With RPBE on r2SCAN geometries, we obtain for substitutional sodium on an molybdenum site in a-MoN (site-averaged) (remark: not checked against measurements; a learned potential made the glass; other atoms move most in some hops; some hops don't start from their lowest state; some hops end in hardly any well; only 2 sites gave a value; sites were chosen for an easy hop of the host's atom) a barrier to hop into a neighbouring Mo vacancy of 0.31 eV.

With RPBE on r2SCAN geometries, we obtain for Sb on Mo's site in amorphous MoN (mean over sites) (remark: not checked against measurements; a learned potential made the glass; other atoms move most in some hops; some hops don't start from their lowest state; sites were chosen for an easy hop of the host's atom) a barrier to hop into a neighbouring Mo vacancy of 0.57 eV.